DFT (r2SCAN) gives La5ScAs2S (Cm) an isotropic aggregate V_S of 1.943 km/s and a θ_D^el of 209.8 K.